Calculated properties

GW (G₀W₀@HSE06) gives rhombohedral ZnMgO2 (R3m) a calculated energy gap of 4.03 eV. When Mg0.5Zn0.5O (alloy) is measured, the band gap is 4.5 eV (film).
PBEsol+DMFT predicts that monoclinic PdMnSeS3 (Cm) (-0.8% uniaxial strain parallel to [010]) has a calculated energy gap of 0.00 eV.
HSE gives monoclinic Zr3Sr2O8 (C2/m) a calculated energy gap of 5.57 eV.
r²SCAN gives monoclinic Hg2Cd5STe6 (Cm) ((001) in-plane biaxial strain of +2.4%, no out-of-plane cell relaxation) a calculated energy gap of 0.48 eV.
r²SCAN predicts that hexagonal Al6CuCo (P-6m2) has a calculated energy gap of 0.00 eV.
HISS predicts that orthorhombic CBr4N2S3 (Pna21) (under an applied pressure of 3 GPa) has a calculated energy gap of 2.42 eV.
HISS predicts that orthorhombic GaPd6Zr (Amm2) ((001) in-plane biaxial strain of +1.5%, no out-of-plane cell relaxation) has a calculated energy gap of 0.00 eV.
LDA predicts that monoclinic SnTi3O8 (P2) (+1.5% uniaxial strain parallel to [100]) has a calculated energy gap of 2.22 eV.
GGA-PBEsol predicts that La4Ni8AgHgSb6 (I-42m) has a calculated energy gap of 0.00 eV.
HSE06+D3 gives monoclinic C4H8N2O4 (C2/m) (applied [100]–[010] shear of +3.6%) a calculated energy gap of 4.43 eV.
HSE gives hexagonal BeLiP (P63/mmc) a calculated energy gap of 2.19 eV.
r²SCAN predicts that monoclinic Cu2SiSe3 (Cc) (biaxially strained by -2.4% in the (010) plane) has a calculated energy gap of 0.87 eV.